Crystal, Space group, Case, Method, Remark, Result
bare Mo(110), -, "Hf atom (in C6H18HfN3; bonded to 3 N, and to 2 Mo of the surface) of the adsorbed product of the step Hf(NMe2)4 → Hf(NMe2)3* + NMe2*, coverage 0.89 per nm²", PBEsol ΔSCF on r2SCAN+rVV10 geometries, "its lab check passed, but had no case like this; its calibration, in a metal, may not carry over; the product may have lower forms; less sure for a transition metal in a compound", "core-level Hf 4f7/2 binding energy (from the Fermi level, calibrated to one measured line) 14.77 eV"
rutile cell of 8 TiO2 formula units with 1 Ti replaced with Y and 1 H inserted interstitially, -, "most stable of the configurations tested, unstressed P1 structure, axes as in ideal rutile with a ≤ b", r2SCAN+rVV10, not checked against measurements, lattice constant a 4.634 Å; lattice constant b 4.754 Å; lattice constant c 3.027 Å; volume per formula unit 33.30 Å³; largest deviation of a cell angle from 90° 3.1 degrees
"Ru (0001), bare", -, "MoO2Cl2 adsorbed on a full inhibitor layer of ethanol (bound by EtOH → C2H5O* + ½ H2; 5.7 per nm²), 1.57 nm² supercell", transition-state theory on r2SCAN+rVV10, "not checked against measurements; the adsorbed precursor is ionized, so this holds only at about one per cell; with estimated vibrations", Arrhenius activation energy of molecular desorption (400 °C) 0.57 eV; log10 of the prefactor of molecular desorption in s⁻¹ (400 °C) 16.4; log10 of the rate constant of molecular desorption in s⁻¹ (250 °C) 10.9; log10 of the rate constant of molecular desorption in s⁻¹ (400 °C) 12.1; log10 of the rate constant of molecular desorption in s⁻¹ (550 °C) 12.9
"H-passivated Ge(111), one H per top Ge", -, "reaction Ge-H* + Hf(NMe2)4 → Ge-Hf(NMe2)3* + HNMe2 (ligand exchange on a hydrogen-ended surface), 1.25 nm² surface cell", r2SCAN+rVV10, not checked against measurements, "activation barrier (from the adsorbed state) 0.36 eV; transition-state energy (relative to the separated reactants) -0.25 eV; reverse barrier (from the adsorbed products) 0.60 eV; overall barrier (largest rise from any state to a later one, desorption included) 0.43 eV"
AlHI(ads) on RuAl(100) with Al termination, -, -, r2SCAN+rVV10//rev-vdW-DF2, the same calculation in rev-vdW-DF2 missed its lab check, formation energy (against Al(s) and HI(g)) -1.85 eV
alpha-quartz silicon(IV) oxide, No. 154, "complex of interstitial O and Ge on the Si site (O_i–Ge_Si), charge -1, spin 1/2, about C1 symmetry, nucleus: O with 1 Si at 1.70 Å and 1 Ge at 1.91 Å, part of the defect and with the most spin", hybrid DFT (HSE06), -, isotropic ¹⁷O hyperfine coupling a -9.89 MHz; axial ¹⁷O hyperfine coupling b (A∥ = a + 2b) -91.9 MHz; quadrupole coupling eQVzz/h of ¹⁷O -7.82 MHz; field-gradient asymmetry η 0.89; net spin on the atom (in its Voronoi cell) 0.543 electrons; net s spin on the atom (in its PAW sphere) 0.006 electrons
SiF4_ads on tungsten (110), -, -, rev-vdW-DF2, this method missed its lab check, "adsorption energy (negative if bound) -0.22 eV; formation energy (against HF(g), SiH4(g) and H2(g)) -5.37 eV"
InGaZnO4 in the amorphous phase, -, "O atom (bonded to 1 In, 1 Ga and 2 Zn; 3.21 Å from the defect) at an O vacancy holding one H (charge -1; as H on metal; the missing O was bonded to 1 In and 2 Ga; nearest metals Ga at 1.5 Å, Zn at 1.6 Å, Zn at 2.3 Å, Ga at 2.5 Å and Ga at 3.0 Å)", LAK on r2SCAN geometries, "such values missed their lab check; a learned potential made the glass; metals trap two of the electrons, and in HSE06 such forms are almost never as stable as charge +1", quadrupole coupling C_Q of ¹⁷O -1.44 MHz
hydroxylated h-La2O3(0001) with 10.0 OH nm⁻², -, "C atom (in C6H16HfN2; bonded to 3 H and N; one of 2 alike) of the adsorbed product of the step O-H* + O-Hf(NEtMe)3* → (O)2Hf(NEtMe)2* + HNEtMe (earlier: Hf(NEtMe)4 binds at O-H and loses NEtMe as HNEtMe), θ = 0.83 nm⁻²", r2SCAN+rVV10, "one of several forms of this termination; the surface is metastable, as it has a lower form; the product may have lower forms", bond length C-H 1.10 Å; bond length C-N 1.45 Å; height above the adsorbate-free surface's top heavy atom 2.4 Å
process H2O + SiH3(GeH3) → SiH2(OH)(GeH3) + H2 in the aqueous phase, -, "1 M undissociated species in pure water, implicit solvent only", r2SCAN-D4/SMD//B3LYP-D4, checked against only a few measurements, Gibbs energy of reaction at 25 °C -54.0 kJ/mol
the reaction AlClI* → AlI* + Cl* on Al-terminated Al3Ti(110), -, -, rev-vdW-DF2, -, Al-Cl distance in the transition state (breaking bond) 3.26 Å; magnitude of the transition state's imaginary frequency (rigid slab) 65 cm-1; net Bader charge on the adsorbate in the transition state -1.01 e; zero-point correction to the forward barrier -0.01 eV
vapor-phase oxidative addition (OA) step IrCl(CO)3 + HCl → IrHCl2(CO)3, -, -, ωB97M-V//ωB97X-D3(BJ), this method missed its lab check on activation energies, "activation enthalpy at 298 K (from separated reactants, singlet path) 84.9 kJ/mol"
aluminum- and gallium-doped Pca2_1 Hf0.5Zr0.5O2 with the two dopants on 3.12% and 3.12% of the cation sites respectively and 1.56% of the O sites vacant for charge compensation, -, "no applied stress, one SQS realization with cell contents Hf15Zr15AlGaO63", r2SCAN+rVV10, -, mean Bader charge of Al 2.59 e; mean Bader charge of Hf 2.73 e; mean Bader charge of Zr 2.69 e; mean Bader charge of Ga 2.02 e; mean Bader charge of O -1.36 e
gas-phase dissociative ionization e⁻ + NMe → N⁺ + CH3 + 2 e⁻, -, -, r2SCAN-D4//ωB97X-D3(BJ), not checked against measurements, thermochemical threshold energy at 0 K 17.94 eV
hydroxylated m-ZrO2(-111) with 4.5 × 10¹⁴ bridging OH/cm², -, "reaction O-H* + MoOCl4 → O-MoOCl3* + HCl, 1.33 nm² supercell", HSE06-D3(BJ)//r2SCAN+rVV10, r2SCAN+rVV10 missed its lab check on barriers; a lower path may exist, transition-state energy (relative to the separated reactants) -2.31 eV
wurtzite-structure GaN containing 8.33 at.% calcium and 8.33 at.% hafnium relative to total cations, -, "film orientation (0001), 0% biaxial strain, Ga40Ca4Hf4N48 simulation cell, one quasi-random structure", DFT (r2SCAN), not checked against measurements, static permittivity perpendicular to c (at fixed strain) 10.37; static permittivity along c (at fixed strain) 12.35
"Lu/Ta co-substituted Pca2₁ HfO2 (Lu on 6.25% of cation sites, Ta on 6.25% of cation sites)", -, "zero stress, single Hf28Lu2Ta2O64 SQS, homogeneous polarization switching via the tetragonal phase", DFT-PBEsol, the same calculation in r2SCAN+rVV10 missed its lab check; real films switch at far lower fields, intrinsic coercive field from the path's steepest slope (forward) 20.7 MV/cm; intrinsic coercive field from the path's steepest slope (backward) 17.0 MV/cm
the aqueous cleavage of the Si-O bond of Si(OSi(OH)3)2F-OSi(OH)3 (a cluster model of SiO2) by acid hydrolysis with H3O⁺, -, "3 further explicit waters, etchant at 1 mol/L, associative path", r2SCAN-D4/SMD//B3LYP-D4, "this method missed its lab check; probably too high, as the hydronium must stay beside the bond", "Gibbs energy of the reactant complex relative to the separated reactants (25 °C) 17.4 kJ/mol; Gibbs energy of the first transition state relative to the separated reactants (Si-O forms, 25 °C) 76.0 kJ/mol; Gibbs energy of the first intermediate relative to the separated reactants (adduct, 25 °C) 73.1 kJ/mol; Gibbs energy of the second intermediate relative to the separated reactants (adduct, 25 °C) 85.7 kJ/mol; Gibbs energy of the product complex relative to the separated reactants (25 °C) 44.3 kJ/mol"
"Al,F-codoped polar orthorhombic Hf0.5Zr0.5O2 (Pca2₁) with Al on 3.12% of cation sites and F on 1.56% of anion sites", -, "zero external stress, one Zr16Hf15AlO63F SQS supercell, one domain, index 1 for the long axis and 3 for the polar axis, pointing along P relative to fluorite", DFT (r2SCAN), not checked against measurements, elastic constant C44 88 GPa; elastic constant C55 81 GPa; elastic constant C66 119 GPa
electron-attachment-induced CF3 loss from gas-phase B(CF3)Cl2 giving BCl2⁻, -, -, B2GP-PLYP-D3(BJ)//ωB97X-D3(BJ), not checked against measurements, thermochemical threshold energy at 0 K 2.97 eV
"amorphous multicomponent oxide with In, Ga and Zn cations in a mole ratio of 1:4:1", -, "O atom (bonded to 2 In and 1 Ga; 4.00 Å from the defect) at an O vacancy (charge +2; the missing O was bonded to 1 In and 2 Ga; nearest metals In at 2.2 Å, Ga at 2.7 Å, Ga at 2.8 Å, In at 3.3 Å and Ga at 3.5 Å)", HSE06 on r2SCAN geometries, such values missed their lab check; a learned potential made the glass, quadrupole coupling C_Q of ¹⁷O 4.77 MHz
a Si dangling bond (backed by two O and one Si) near the interface of SiO2 on Si(110), -, "1.4 Å into the amorphous SiO2 from interface 1, total charge 0, reaction: Si-H + HF → Si-F + H2", HSE06 + transition-state theory with a kT/h prefactor, one path at one site in one model; the products have a lower arrangement; not checked against measurements, log10 of the zero-point-corrected reverse rate per second (at 125 °C) -12.8; log10 of the zero-point-corrected reverse rate per second (at 400 °C) -2.1
F-43m GaAs host with silicon incorporated at 3.7% of the gallium lattice positions (8.1×10²⁰ cm⁻³), -, "regularly spaced neutral dopants, constrained to the pristine r2SCAN cell, no SO coupling", TASK on r2SCAN geometries, the same calculation in HSE06 missed its lab check; the sampled k-points may miss some valleys, Fermi level above the valence band edge 2.127 eV; rise of the absorption edge 0.654 eV; optical effective mass of the electrons 0.214 m_e; unscreened plasma energy 2.29 eV
aluminium, No. 225, "(111) cleavage with Mg replacing Al atoms at the fracture plane, Γ_Mg = 3.63 nm⁻² (1 per 4 primitive 2D cells), cell charge q = 0, cleavage between atomic planes spaced by 2.30 Å, pre-cleavage state with Mg in the host", DFT (r2SCAN), -, Bader charge of Mg 1.50 e; shortest Mg-Al distance 2.82 Å; expansion normal to the sheet 0.11 Å